Compound, Space group, Theory, Remark, Bulk modulus K [GPa]
PtPdNi2Si2, P4mm, DFT-PBEsol, -, 222
Zr3NiCu2Al3, P-62m, EAM (force field), -, 119
Ga3BP4, P-4m2, DFT-PBEsol, -, 99
InBiO4, C2/c, PET-OMat-S (machine-learned potential), -, 115
Mo2Co, I4/mcm, PET-OMat-S (machine-learned potential), -, 243
RbKAuSb, P21/m, BEEF-vdW, -, 15
Co2TiSi2, I4/mmm, PET-OMat-S (machine-learned potential), -, 174
KNa2P, Pmmn, HSE03, -, 18
MgRhCuGa, F-43m, DFT-PBEsol, -, 137
K2Li2PtO4, C2/m, MACE-MPA-0 (machine-learned potential), -, 65
Ta2NbOs3Rh6, C2/m, DFT-PBEsol, -, 313
TaNbMoRh, P4mm, DFT-PBEsol, -, 242
Zn2GeSiSb3P, P1, PET-OMAD-S (machine-learned potential), -, 58
Mg4PdAg, P4/mmm, DFT-PBEsol, -, 59
ZrRhPtPd, Pmmm, DFT-HSE06, -, 221
Nb2VRh, Ama2, SevenNet-0 (machine-learned potential), -, 199
SrCuAsF, P4/nmm, SevenNet-0 (machine-learned potential), -, 56
Cd5Se4Te, R3m, SevenNet-0 (machine-learned potential), -, 42
BaSr3S4, P4/mmm, SevenNet-l3i5 (machine-learned potential), -, 45
K4BrCl3, Imm2, DFT-PBEsol, -, 13
ZrTe, P4/nmm, PET-OMAD-S (machine-learned potential), doubtful: it relaxed to a cell whose proportions differ from the given one's by over 8%, 36
SrAgPdGe2, I-4m2, PET-MAD-S 1.6 (machine-learned potential), -, 77
SnCSi6, Pmm2, DFT-HSE06, -, 97
KRb2TlCl6, R-3, PET-OMat-S (machine-learned potential), -, 13
CdPb3SSeTe2, Cm, DFT-PBEsol, -, 33
Rb2LiTlI4, P2/m, SevenNet-0+D3(BJ) (machine-learned potential), -, 11
NaSr2AsO, P4/mmm, DFT-PBEsol, -, 53
Ag2B2Te3Se, C2, DFT-PBEsol, -, 62
AuHg2GaTe4, I-42m, MACE-MPA-0 (machine-learned potential), -, 37
TaWMoN3, R3, PET-OMat-S (machine-learned potential), -, 358
Zr5TiZn2In4, I4/mmm, DFT-PBEsol, -, 107
SrBaSeTe, R3m, PET-OMat-S+D3(BJ) (machine-learned potential), -, 37